With RPBE ΔSCF on r²SCAN+rVV10 geometries, we obtain for a Si atom (bonded to 4 Cl, and to Ta of the surface) of intact adsorbed SiCl4 on structurally distorted (100)-oriented cubic TaN with a bare surface (θ = 0.65 nm⁻²) (remark: not checked against measurements; the thin slab distorts; the surface is metastable, as it has a lower form; partly dissociated, with a bond stretched by over 18%; the slab is probably too thin, so it may be 0.4 eV off; at best metastable, as a reacted form is lower) a shift in Si 2p3/2 core ionisation energy (binding energy plus adsorbate-free surface work function) relative to silicon attached to 4 Cl in SiCl4 gas of -4.97 eV.
With r²SCAN ΔSCF on r²SCAN+rVV10 geometries, we obtain for a Si atom (bonded to 2 C and 2 Cl) of intact adsorbed SiMe2Cl2 on p(2×2)-O/Ir(111) (0.25 ML, fcc hollow) (θ = 0.98 nm⁻²) (remark: not checked against measurements; at best metastable, as a reacted form is lower) a core-level Si 2p3/2 binding-energy shift (relative to Si bonded to 2 C and 2 Cl in gaseous SiMe2Cl2, after adding the adsorbate-free surface's work function) of -0.68 eV, an initial-state part of the Si 2p3/2 shift (relative to Si bonded to 2 C and 2 Cl in gaseous SiMe2Cl2, after adding the adsorbate-free surface's work function) of 1.07 eV and a final-state (screening) part of the Si 2p3/2 shift (relative to Si bonded to 2 C and 2 Cl in gaseous SiMe2Cl2, after adding the adsorbate-free surface's work function) of -1.75 eV.
Calculations on a Si atom (in SiH3; bonded to 3 H, and to O of the surface) of the adsorbed product of the step O-H* + SiH3(NiPr2) → O-SiH3* + HNiPr2 on silanol-terminated α-quartz SiO2(0001) slab (geminal SiOH: 9.7 nm⁻²) (θ = 0.70 nm⁻²) with r²SCAN ΔSCF on r²SCAN+rVV10 geometries (remark: not checked against measurements; the product may have lower forms) yield a ΔEB(Si 2p3/2) relative to gaseous SiH3(NiPr2) (reference Si bound to 3 H and N) of 0.95 eV, an initial-state component of the Si 2p3/2 core-level binding energy shift, referenced to Si bonded to 3 H and N in isolated gas-phase SiH3(NiPr2) of 1.29 eV and a screening (final-state) component of the Si 2p3/2 XPS shift relative to Si bonded to 3 H and N in free SiH3(NiPr2) molecules of -0.34 eV.
Calculations on a Si atom (bonded to 3 C and N) of intact adsorbed SiMe3(NMe2) on bare β-Ga2O3(010) (coverage 0.73 per nm²) with PBEsol ΔSCF on r²SCAN+rVV10 geometries (remark: not checked against measurements; the surface is metastable, as it has a lower form) yield a Si 2p3/2 core-level shift relative to Si bonded to N and 3 C in gas-phase SiMe3(NMe2) of 1.02 eV.